Calculations on a surface Hf atom (bonded to 4 O and 2 F, and to N of the adsorbate; 0.9 Å below the adsorbate-free surface's top heavy atom) beside intact adsorbed SiMe3(NMe2) on fluorinated monoclinic HfO2(001), with 7.6 bridging F per nm² (coverage 0.95 per nm²) with r2SCAN ΔSCF on r2SCAN+rVV10 geometries (remark: its lab check passed, but had no case like this; one of several forms of this termination; the surface is metastable, as it has a lower form; its calibration, in a metal, may not carry over; less sure for a transition metal in a compound) yield a core-level Hf 4f7/2 binding energy (from the vacuum level of the adsorbate-free surface, calibrated to one measured line) of 22.65 eV.